With HSE06, we obtain for S_{Te}^0 (site 1 of 2) in hexagonal Zn3STe2 (P63mc, #186) (36-atom supercell, referenced to the pure elements) an E_form of -0.65 eV.
With SCAN+rVV10, we obtain for v_{V}^0 in hexagonal VNiP (P-62m, #189) (27-atom supercell, referenced to the pure elements) (remark: doubtful: it includes the strain energy of another functional's geometry) an E_form of 1.21 eV.
With MACE-MPA-0+D3(BJ) (machine-learned potential), we obtain for a neutral Na-on-Sc antisite defect in ScNaCs2H6 (Fm-3m) (40-atom supercell, referenced to the pure elements) an E_form of 3.77 eV.
With PBEsol, we obtain for a neutral Mg vacancy (next to 2 Ga and 10 Mg) in Mg14GaSn (P-6m2) (32-atom cell, from the pure elements) an E_form of 0.71 eV.
With PBEsol, we obtain for V_{Al}^0 (site 1 of 6) in monoclinic Al6N4PSb (Cm, #8) (24-atom supercell, referenced to the pure elements) (remark: doubtful: it relaxed to a cell whose proportions differ from the given one's by over 8%) an E_form of 2.49 eV.
With LDA, we obtain for V_{Ni}^0 in tetragonal ScRuNiSi2 (I-4m2, #119) (25-atom supercell, referenced to the pure elements) (remark: doubtful: it includes the strain energy of another functional's geometry) an E_form of 2.54 eV.
Calculations on a neutral vanadium-on-Ru antisite (14-fold site) in tetragonal V2MoRu3 (P4/mmm, #123) (24-atom supercell, referenced to the pure elements) with r2SCAN+SOC yield an E_form of -0.65 eV.
Calculations on V_{Ge}^0 (site 1 of 4) in tetragonal Ge7Si (P-4m2, #115) (32-atom host supercell, Si-rich regime) with r2SCAN (remark: doubtful) yield an E_form of 3.18 eV.
Calculations on a neutral Ge vacancy (site 8 of 15) in Ge15Si (P1) (32-atom cell, Ge-rich) with BEEF-vdW (remark: doubtful: it includes the strain energy of another functional's geometry) yield an E_form of 1.70 eV.
Calculations on a neutral Te vacancy in CrPd5Te (P4/mmm) (28-atom cell, from the pure elements) with PBEsol (remark: not the ground state) yield an E_form of 2.68 eV.
With PBEsol, we obtain for V_{Si}^0 in hexagonal Ni3ZnSi2 (P6/mmm, #191) (36-atom supercell, referenced to the pure elements) an E_form of 2.97 eV.
Calculations on V_{Sb}^0 in trigonal Bi2SbSe3 (P-3m1, #164) (36-atom supercell, referenced to the pure elements) with rVV10 yield an E_form of 1.77 eV.